## added Mo atom in a-MgAl2O4, charge +3, mean over cells
DD-PBE0 on r2SCAN geometries results
remark: not checked against measurements; a learned potential made the glass
migration barrier over 10 Å from the lowest-energy site: 3.22 eV

## added Co atom in a-As2Se3, charge +1, mean over cells
r2SCAN results
remark: this method missed its lab check; a learned potential made the glass; the guest binds to a flaw of the glass in some cells; a lower path may be missing
migration barrier over 10 Å from the lowest-energy site: 1.21 eV

## single interstitial Ca atom in a-SiOCN:H with 11% H, charge 0, mean over cells
r2SCAN+rVV10 on r2SCAN geometries results
remark: not checked against measurements; the glass is a bond-switching model
migration barrier over 10 Å from the lowest-energy site: 2.25 eV

## single Cu interstitial in silicon-rich amorphous SiN:H with 13% H content, charge +1, mean over cells
DD-PBE0 on r2SCAN geometries results
remark: not checked against measurements; the glass is a bond-switching model; a lower path may be missing
migration barrier over 10 Å from the lowest-energy site: 1.67 eV

## an extra Na atom in amorphous GeSe, charge +1, mean over cells
HSE06 on r2SCAN geometries results
remark: not checked against measurements; a learned potential made the glass
migration barrier over 10 Å from the lowest-energy site: 0.73 eV

## added Co atom in a-GeSe, charge +1, mean over cells
DD-PBE0 on r2SCAN geometries results
remark: not checked against measurements; a learned potential made the glass; charge or spin leaves the guest in some cells; an electronic state is unsure
migration barrier over 10 Å from the lowest-energy site: 1.47 eV

## added Rh atom in a-Ga2O3, charge +2, mean over cells
PBEsol on r2SCAN geometries results
remark: not checked against measurements; a learned potential made the glass; may be too low, as a lower state was found
migration barrier over 10 Å from the lowest-energy site: 3.09 eV

## an extra Zn atom in amorphous Zn2SiO4, charge +2, mean over cells
r2SCAN results
remark: not checked against measurements; a learned potential made the glass
migration barrier over 10 Å from the lowest-energy site: 1.93 eV

## one additional Mo atom in a densified amorphous SiO2 network, charge 0, mean over cells
r2SCAN results
remark: not checked against measurements; the glass is a bond-switching model
migration barrier over 10 Å from the lowest-energy site: 2.43 eV

## an extra Rh atom in amorphous GeO2, charge +1, mean over cells
PBEsol on r2SCAN geometries results
remark: not checked against measurements; a learned potential made the glass
migration barrier over 10 Å from the lowest-energy site: 1.68 eV

## an extra W atom in amorphous Al3O3N, charge 0, mean over cells
PBEsol on r2SCAN geometries results
remark: not checked against measurements; a learned potential made the glass; charge or spin leaves the guest in some cells; an electronic state is unsure; a lower path may be missing
migration barrier over 10 Å from the lowest-energy site: 4.55 eV

## added W atom in a-Zr2Al2O7, charge 0, mean over cells
r2SCAN results
remark: not checked against measurements; a learned potential made the glass; an electronic state is unsure; a lower path may be missing
migration barrier over 10 Å from the lowest-energy site: 3.75 eV